First-principles data

| Formula | Symmetry | Case | Method | Result |
|---|---|---|---|---|
| metallic rhodium | Fm-3m, cubic | neutral Nᵢ, 27-atom cell | r2SCAN | mean density of states in a window of roughly ±0.4 eV centred on E_F 1.315 states/eV per atom |
| Cu₄ScY₃ | Im-3m, cubic | - | r2SCAN | mean density of states in a window of roughly ±0.4 eV centred on E_F 0.639 states/eV per atom; G_H 37.20 GPa; isotropic Young's modulus in the Voigt–Reuss–Hill (VRH) scheme 96.39 GPa; ω_max(Γ) of the simulation cell 176.4 cm⁻¹; Voigt-Reuss-Hill Poisson ratio ν_VRH 0.295; longitudinal acoustic velocity (polycrystalline average) 4.651 km/s |
| rutile-type ruthenium oxide | - | Bi(Ru), 12.5% Bi | revTPSS | mean density of states in a window of roughly ±0.4 eV centred on E_F 0.593 states/eV per atom |
| protactinium nitride | Fm-3m, cubic | - | r2SCAN | mean density of states in a window of roughly ±0.4 eV centred on E_F 0.625 states/eV per atom |
| SnTe₄Zr | P-3m1, trigonal | Bi(Sn), 1 in 4 | r2SCAN | mean density of states in a window of roughly ±0.4 eV centred on E_F 0.367 states/eV per atom |
| BCZr₂ | R-3m, rhombohedral | - | PBE | mean density of states in a window of roughly ±0.4 eV centred on E_F 0.391 states/eV per atom |
| HfNb5N6 | P-6m2 | - | TPSS | mean density of states in a window of roughly ±0.4 eV centred on E_F 0.231 states/eV per atom |
| GePt₂SnY₂ | P-4m2, tetragonal | - | LDA | mean density of states in a window of roughly ±0.4 eV centred on E_F 0.949 states/eV per atom |